formula	symmetry	system	method	surface energy [J/m²]
(10-13) Mo2Tc2C3 surface	P63/mmc, no. 194	-	PBEsol	3.52
Ni13Pd4Zn2In5N4	P4/mmm	(100) surface, no spin	r²SCAN	1.32